According to AM05, Ni₆Pt₂PdMn₃ in C2/m has a density of states within about 0.4 eV of the Fermi level of 1.148 states/eV per atom, a spin polarisation near the Fermi level of 7.74 % and a largest spin moment on one atom of 3.382 μB.
According to GGA-PBEsol, Ti2TaNbCu8 in C2/m (-2% biaxial strain in the (010) plane) has a density of states within about 0.4 eV of the Fermi level of 0.450 states/eV per atom, an energy relative to the unstrained cell of 12.80 meV/atom and a mean in-plane stress, positive in tension of -8.127 GPa.
According to optB86b-vdW, Mg2CoZn2Cu in C2/m has a density of states within about 0.4 eV of the Fermi level of 0.476 states/eV per atom and an energy of mixing from Mg2CoZn3 and Mg2CoCu3 in the R-3m structure of -26.62 meV/atom.
According to PBEsol+SOC, MnAl2Pd9 in P-3m1 has a density of states within about 0.4 eV of the Fermi level of 0.800 states/eV per atom, a largest spin moment on one atom of 3.803 μB and a largest orbital moment on one atom, in size of 0.012 μB.
According to SOGGA11, Fe2CoSi in I-4m2 has a density of states within about 0.4 eV of the Fermi level of 0.709 states/eV per atom, a spin polarisation near the Fermi level of 0.96 % and a largest spin moment on one atom of 2.627 μB.
At the GGA-PBEsol level, Mg6Ga3SiGe2 in C2 shows a density of states within about 0.4 eV of the Fermi level of 0.233 states/eV per atom, a shear modulus (Hill average) of 26.77 GPa, a Young's modulus (Hill average) of 69.53 GPa, a highest zone-centre vibration of the computed cell of 316.5 cm⁻¹, an energy of mixing from Mg2GaSi and Mg2GaGe in the Amm2 structure of 0.198 meV/atom and a Poisson's ratio (Hill average) of 0.299.
At the HISS level, InZnNi₂Pt₂Sc₂ in P-4m2 shows a density of states within about 0.4 eV of the Fermi level of 0.420 states/eV per atom and a highest zone-centre vibration of the computed cell of 284.7 cm⁻¹.
At the r²SCAN level, InNbTi₂ in Cmmm shows a density of states within about 0.4 eV of the Fermi level of 1.021 states/eV per atom.
At the LDA level, Au9CdIn2 in P-3m1 shows a density of states within about 0.4 eV of the Fermi level of 0.323 states/eV per atom.
According to HSE, CrTe₂ in Pa-3 has a density of states within about 0.4 eV of the Fermi level of 0.346 states/eV per atom, a spin polarisation near the Fermi level of 78.36 % and a largest spin moment on one atom of 4.022 μB.
According to HSE, PdTiSi in P-6m2 (in the ScPdSi lattice) has a density of states within about 0.4 eV of the Fermi level of 0.417 states/eV per atom.
According to HSE, MnTa₂Ti₂ in Fmmm has a density of states within about 0.4 eV of the Fermi level of 0.614 states/eV per atom.
At the GGA-PBEsol level, Ca3As2P in P-62m (+1.5% uniaxial strain along [0001], other dimensions held) shows a density of states within about 0.4 eV of the Fermi level of 0.113 states/eV per atom, an energy relative to the unstrained cell of 1.697 meV/atom and a uniaxial stress, positive in tension of 1.436 GPa.
According to SCAN+rVV10, PdHf₃ in P4/mmm has a density of states within about 0.4 eV of the Fermi level of 0.932 states/eV per atom.
According to HSE, Li₂Au₄YLa₅ in I4mm has a density of states within about 0.4 eV of the Fermi level of 0.749 states/eV per atom.
According to WC, SnAlRu₂ in P4/mmm has a density of states within about 0.4 eV of the Fermi level of 0.512 states/eV per atom.
At the GGA-PBEsol level, ordered BaMg₀.₅Cd₀.₅Ga₃ in C222 shows a density of states within about 0.4 eV of the Fermi level of 0.351 states/eV per atom, a shear modulus (Hill average) of 31.71 GPa, a Young's modulus (Hill average) of 78.46 GPa, a highest zone-centre vibration of the computed cell of 239.6 cm⁻¹, an energy of mixing from BaMgGa3 and BaCdGa3 in the I-4m2 structure of 1.341 meV/atom and a Poisson's ratio (Hill average) of 0.237.
According to r²SCAN, 1T-CrS₂ has a density of states within about 0.4 eV of the Fermi level of 0.540 states/eV per atom, a spin polarisation near the Fermi level of 70.90 % and a largest spin moment on one atom of 2.544 μB.
At the optB88-vdW level, ordered Hf₀.₈Zr₀.₂S₁.₈Te₀.₂ in P3m1 (+1.5% uniaxial strain parallel to [11-20]) shows a density of states within about 0.4 eV of the Fermi level of 0.188 states/eV per atom, an energy relative to the unstrained cell of 1.911 meV/atom and a uniaxial stress, positive in tension of 1.836 GPa.
According to LAK, WMo₂Ti₃B₆ in C2 has a density of states within about 0.4 eV of the Fermi level of 0.208 states/eV per atom.
At the OFR2 level, CoGe2 in Cmce (+1.5% biaxial strain in the (001) plane) shows a density of states within about 0.4 eV of the Fermi level of 0.458 states/eV per atom.
At the GGA-PBEsol level, Nb₂Sc₅O₁₂ in C2/m (-1.5% (100) biaxial strain) shows a density of states within about 0.4 eV of the Fermi level of 0.056 states/eV per atom, an energy relative to the unstrained cell of 4.508 meV/atom and a mean in-plane stress, positive in tension of -4.399 GPa.
At the WC level, ordered Ba₀.₂₅Sr₀.₇₅GaSi in P-6m2 shows a density of states within about 0.4 eV of the Fermi level of 0.400 states/eV per atom.
At the r²SCAN level, Ni₂SrSi₂ in I4/mmm shows a density of states within about 0.4 eV of the Fermi level of 0.557 states/eV per atom.
According to HSE, ZnSi in Pnma (in the MgSi lattice) has a density of states within about 0.4 eV of the Fermi level of 0.231 states/eV per atom.
According to SG4, AuAgMgCa in Cm has a density of states within about 0.4 eV of the Fermi level of 0.455 states/eV per atom and an energy of mixing from CaMgAu2 and CaMgAg2 in the R-3m structure of -12.93 meV/atom.
According to TPSS, Ca3SeSi2C in Cmmm has a density of states within about 0.4 eV of the Fermi level of 0.236 states/eV per atom.
At the r2SCAN-L level, LaCuGa in Imm2 (on the lattice of LaPdGa) shows a density of states within about 0.4 eV of the Fermi level of 0.605 states/eV per atom.
At the r²SCAN level, Sn₂AgNi₂Pd in Cmmm shows a density of states within about 0.4 eV of the Fermi level of 0.470 states/eV per atom.
At the r²SCAN level, ZrMoHfCN₂ in Cmcm shows a density of states within about 0.4 eV of the Fermi level of 0.534 states/eV per atom and a highest zone-centre vibration of the computed cell of 638.1 cm⁻¹.
At the HSE level, Zr2Mo3Cr in R-3m shows a density of states within about 0.4 eV of the Fermi level of 0.477 states/eV per atom and a highest zone-centre vibration of the computed cell of 324.4 cm⁻¹.
According to r²SCAN, ordered SrMo₂Si₀.₅Ge₁.₅C in I4mm has a density of states within about 0.4 eV of the Fermi level of 0.441 states/eV per atom, a highest zone-centre vibration of the computed cell of 699.3 cm⁻¹ and an energy of mixing from SrMo2Si2C and SrMo2Ge2C in the P4/mmm structure of -0.988 meV/atom.